Calculated properties

[harmonic transition-state theory on rev-vdW-DF2] dissociation of adsorbed BH2OC(CH3)(CHC(CH3)(O)) into adsorbed BHOC(CH3)(CHC(CH3)(O)) and an adsorbed H atom on the (211) surface of Ir (remark: this method missed its lab check on barriers; a bond is so stretched that an adsorbate may be little more than its pieces; a lower, chelated state may have been missed; the path may not begin at the reactant's pose; no saddle, as the path falls straight to the products): log10 of the rate constant of the forward reaction in s⁻¹ at 200 °C = 10.9, log10 of the rate constant of the forward reaction in s⁻¹ at 300 °C = 11.3, log10 of the rate constant of the forward reaction in s⁻¹ at 400 °C = 11.5